| Crystal | Symmetry | Case | Method | n at 589 nm (for ħω < direct E_g) | Optical birefringence at λ = 589 nm (provided ħω is below the direct bandgap) |
|---|---|---|---|---|---|
| rhombohedral Zn2Fe3RhO8 | R-3m | gap: HSE06, wavelength: 589, thickness: 500 | r2SCAN+U with independent particles and HSE06's gap, at 589 nm | 2.39 | 0.143 |
| triclinic Ag5CuV2O8 | P1 | gap: HSE06, wavelength: 589, thickness: 500 | r2SCAN with independent particles and HSE06's gap, at 589 nm | 2.68 | 0.216 |
| tetragonal Zn2NiO4 | P4122 | gap: HSE06, wavelength: 589, thickness: 500 | r2SCAN with independent particles and HSE06's gap, at 589 nm | 3.21 | 0.120 |
| tetragonal Mg11As4Se5 | I-4m2 | gap: HSE06, wavelength: 589, thickness: 500 | r2SCAN with independent particles and HSE06's gap, at 589 nm | 2.57 | 0.040 |
| clinopyroxene CaMgSi2O6 | - | gap: HSE06, wavelength: 589, thickness: 500 | r2SCAN+rVV10 with independent particles and HSE06's gap, at 589 nm | 1.68 | 0.031 |